Computed values

Q: What does r2SCAN+rVV10 give for a free-standing (110) film of 8 cation layers cut from monoclinic (P21/c) HfO2 (with 1 HCl taken up on each face per 38 Å² cell) (remark: not checked against measurements; sensitive to the arrangement of H; the k-mesh can miss a band edge)?
A: The energy from the valence band maximum to the vacuum level (average of both surfaces) is 8.06 eV, the mean of the top- and bottom-surface EAs is 3.50 eV and the calculated E_gap (counting any surface states) is 4.56 eV.

Q: What does one-shot HSE06 on r2SCAN+rVV10 orbitals and geometries give for a free-standing (011) film of 4 cation layers cut from polar orthorhombic (Pca21) ZrO2 (polar axis c, with 1 × (F⁻ added on the positive face and O replaced by F on the negative face) per 38 Å² cell) (remark: this method missed its lab check; the k-mesh can miss a band edge)?
A: The bulk-based ionization potential (IP) of the positive polar face is 9.18 eV and the bulk-based ionization potential (IP) of the negative polar face is 7.38 eV.

Task: estimate the one-shot HSE06 on r2SCAN+rVV10 orbitals and geometries result for a slab model of the tetragonal Hf0.5Zr0.5O2 (100) surface (P42/nmc, free-standing, 8 cation layers) (orientation given in the axes of a 3.6 × 3.6 × 5.2 Å cell, Hf planes alternating with Zr planes, 2 H2O per surface, in-plane cell area 37 Å²) (remark: this method missed its lab check; sensitive to the arrangement of H; the k-mesh can miss a band edge).
Answer: ionization energy (IE) from the bulk VBM to the mean vacuum level of the two faces 6.31 eV